Computed values

r²SCAN run on Ag2TiTeO6 (R3) finished: strongest infrared line = 483 cm-1, strongest infrared line's intensity = 2222 km/mol, total infrared intensity = 8244 km/mol, highest polar longitudinal frequency = 688 cm-1